Simulation summary

a shorted capacitor of polar (Pca21) Hf0.5Zr0.5O2 (111) between Ru(0001) electrodes, 6 cation planes thick, ordered alloy, hcp Ru strained to fit the film, abrupt single-domain model, polarization counted from cubic fluorite, with 1/2 O removed for each outermost cation at its top interface / RPBE on r2SCAN+rVV10 geometries (remark: not checked against measurements) / shift in the average of the top and bottom electron barriers on switching the polarization from down to up -0.12 eV / ΔE (Pup state minus P_down state) -0.19 J/m^2